Simulation summary

According to DFT-PBEsol, ordered La2Br2.5Cl0.5 in C2/m, No. 12 has a formation energy of -1.8 eV per atom. At the r2SCAN+rVV10 level, the (0001) surface of PtNi2Cu3 in R-3m (18.8 Å film) shows a magnetic moment of 0.2 μB per atom. At the optB88-vdW level, a film, in (001) orientation, of Ba3CuPd3 (approximately 15 Å thick, indexed in the ordered unit cell, with Pt on the outermost Pd sites) shows a density of states within about 0.2 eV of the Fermi level of 0.299 states/eV per atom. According to r2SCAN+SOC, an As-for-Se substitution in S3SeSnTi in Imm2, No. 44 (1/6 substitution) has a density of states within about 0.4 eV of the Fermi level of 0.210 states/eV per atom.